Computed values

crystal & symmetry & case & functional & result \\
\hline
IrMg$_{2}$Si$_{2}$ & P4/mbm, No. 127 & neutral vacant magnesium site, calculated in a cell of 40 atoms & LDA & density of states within about 0.4 eV of the Fermi level 0.247 states/eV per atom \\
Hf2Zr16Zn3N3 & P-1 & far pair & r2SCAN+SOC & density of states within about 0.4 eV of the Fermi level 0.760 states/eV per atom \\
MoRu$_{5}$Ta$_{2}$W$_{2}$ & P2/m, No. 10 & - & HSE06 & density of states within about 0.4 eV of the Fermi level 0.385 states/eV per atom \\
La$_{3}$Pd & Cmcm, No. 63 & (110)-oriented surface, 3.7 Å thick & r2SCAN+SOC & density of states within about 0.4 eV of the Fermi level 2.000 states/eV per atom \\
Al$_{2}$Cu$_{4}$ScTi & P4/mmm, No. 123 & silicon replacing aluminum (14-fold site), 1 of 8 replaced & r2SCAN+SOC & density of states within about 0.4 eV of the Fermi level 0.292 states/eV per atom \\
LaMg$_{4}$Zn$_{8}$ & C2/m, No. 12 & - & r2SCAN & density of states within about 0.4 eV of the Fermi level 0.275 states/eV per atom \\
CFe$_{2}$MnSc & P4/mmm, No. 123 & - & HSE06 & density of states within about 0.4 eV of the Fermi level 0.345 states/eV per atom; spin polarisation near the Fermi level -13.00 %; largest spin moment on one atom 3.109 μB \\
corundum-type titanium sesquioxide & - & - & GFN1-xTB (tight binding) & density of states within about 0.4 eV of the Fermi level 1.625 states/eV per atom \\
monoclinic barium iridate & C2/m, No. 12 & - & r2SCAN & density of states within about 0.4 eV of the Fermi level 0.349 states/eV per atom; largest spin moment on one atom 0.594 μB \\
Sc9Bi3CN2 & P-3m1 & - & TM & density of states within about 0.4 eV of the Fermi level 0.811 states/eV per atom \\
Cu$_{9}$Mg$_{2}$Y & C2/m, No. 12 & - & optB88-vdW & density of states within about 0.4 eV of the Fermi level 0.408 states/eV per atom \\
Au$_{3}$Ge$_{4}$La$_{2}$Pd & C222, No. 21 & cadmium replacing gold (4-fold site), 1 of 9 replaced & HSE06 & density of states within about 0.4 eV of the Fermi level 0.315 states/eV per atom \\
C$_{3}$Hf$_{2}$Ti & P-3m1, No. 164 & neutral hafnium-on-titanium antisite defect, calculated in a cell of 48 atoms & BEEF-vdW & density of states within about 0.4 eV of the Fermi level 0.156 states/eV per atom \\
CrPdAs & P-62m & - & r2SCAN+SOC & density of states within about 0.4 eV of the Fermi level 0.244 states/eV per atom; largest spin moment on one atom 3.340 μB; largest orbital moment on one atom, in size 0.013 μB \\
La$_{2}$Rh$_{4}$Sb$_{3}$Zr & P-4m2, No. 115 & - & BEEF-vdW & density of states within about 0.4 eV of the Fermi level 0.758 states/eV per atom \\
CoGe$_{2}$Ni$_{7}$Si$_{2}$ & Pm, No. 6 & iron replacing nickel (next to 1 Co, 1 Ge, 7 Ni and 4 Si), 1 of 14 replaced & HSE06 & density of states within about 0.4 eV of the Fermi level 0.304 states/eV per atom \\